Computed values

Formula; Space group; System; Functional; Work function [eV]
Ca2Pd2Ag; Immm; (001) surface, ending in Ca over Pd2Ag; r2SCAN; 2.24